r2SCAN meta-GGA predicts that monoclinic BaCaCoN2 (space group C2/m, #12) has an effective mass of electrons of 1.20 m_e.